First-principles data

Calculations on TiBaGe2O7 (space group C2, #5) with r2SCAN yield a rms displacement at 298 K (Ba, a) of 0.082 Å, a rms displacement at 298 K (Ba, b) of 0.080 Å, a rms displacement at 298 K (Ba, c) of 0.094 Å, a rms displacement at 298 K (Ti, a) of 0.066 Å, a rms displacement at 298 K (Ti, b) of 0.072 Å and a rms displacement at 298 K (Ti, c) of 0.071 Å. Calculations on Ga3PdIr2 (space group P4/mmm, #123) with r2SCAN yield a field gradient Vzz (Ir) of 12.9 ×10²¹ V/m², a field gradient's asymmetry (Ir) of 0.00, a quadrupole coupling size (Ir) of 255 MHz and a highest NQR line (Ir) of 128 MHz. With r2SCAN shifted to the HSE06 gap, we obtain for nickel gallium sulfide (space group C2, #5) a theoretical onset above band gap of 0.36 eV and an efficiency of an ideal solar cell 0.5 μm thick by direct absorption of 10.9 %. Calculations on AlPd6Fe2 (space group Fmmm, #69) with r2SCAN+SOC yield an orbital moments (spins along c, Fe) of 0.035 μB and an orbital moments (spins along a, Fe) of 0.034 μB. Calculations on Al6Ni5Fe (space group Cmmm, #65) with r2SCAN+SOC yield an orbital moments (spins along c, Fe) of 0.027 μB and an orbital moments (spins along b, Fe) of 0.027 μB. With r2SCAN+rVV10, we obtain for HgInTeI (space group P3m1) a field gradient Vzz (Hg) of -24.9 ×10²¹ V/m², a field gradient's asymmetry (Hg) of 0.00, a quadrupole coupling size (Hg) of 233 MHz and a highest NQR line (Hg) of 116 MHz. Calculations on a Si_{i} center in magnesium orthosilicate (space group Fd-3m, #227) (at the allowed chemical potentials that minimize its formation energy) with r2SCAN with HSE06 band edges (remark: further charges may be stable) yield a formation energy with Fermi level at valence band top (charge +4) of -8.08 eV, a formation energy with Fermi level at valence band top (charge +2) of -1.89 eV, a formation energy with Fermi level at valence band top (charge +1) of 2.42 eV and a formation energy with Fermi level at valence band top (charge 0) of 7.52 eV. With r2SCAN, we obtain for TiZr4HfSc2 (space group P4/mmm, #123) a mean spins by Hirshfeld partitioning (Ti) of 1.17 μB. With r2SCAN with HSE06 band edges, we obtain for a W_{Nb} center in Nb3Bi7O18 (space group P1, #1) (Wyckoff site 1a, (x, y, z) = (0.83, 0.64, 0.79), atomic chemical potentials minimizing the defect formation energy) (remark: further charges may be stable) a formation energy with Fermi level at valence band top (charge +1) of -1.86 eV. Calculations on a v_{O} center in beta-vanadium pentoxide (space group P2_1/m, #11) (2e Wyckoff site, (x, y, z) = (0.68, 0.25, 0.0)) with DD-RSH-CAM (remark: further charges may be stable) yield a transition level above valence band (+2/+1) of 1.28 eV. With HSE06+SOC, we obtain for mobile holes (h⁺) in vacancy-ordered double perovskite rubidium hexaiodoplatinate a highest power factor over relaxation time (300 K) of 16 ×10¹⁰ W/(m K² s), a highest power factor over relaxation time (600 K) of 41 ×10¹⁰ W/(m K² s) and a highest power factor over relaxation time (900 K) of 56 ×10¹⁰ W/(m K² s). Calculations on FeLaGe3 (space group I4mm, #107) with r2SCAN+SOC yield an orbital moments (spins along c, La) of -0.011 μB, an orbital moments (spins along c, Fe) of 0.036 μB and an orbital moments (spins along a, La) of -0.012 μB. With r2SCAN+SOC, we obtain for CuFe3 (space group Cmmm, #65) an orbital moments (spins along a, Cu) of 0.011 μB. Calculations on zinc antimonate (space group P4_2/mnm, #136) with r2SCAN+SOC yield a undoped conductivity over relaxation time (900 K) of 0.00053 ×10¹⁸ per Ω m s. Calculations on Sc2IrAl8 (space group P4/mmm) with r2SCAN yield a field gradient Vzz (Ir) of 6.30 ×10²¹ V/m² and a field gradient's asymmetry (Ir) of 0.00. With r2SCAN, we obtain for the 197Au Mössbauer spectrum of AuPt4Pd4 (space group I4/mmm, #139) a quadrupole splitting (Au) of -0.14 mm/s, a field gradient Vzz (Au) of -1.32 ×10²¹ V/m² and a field gradient's asymmetry (Au) of 0.00.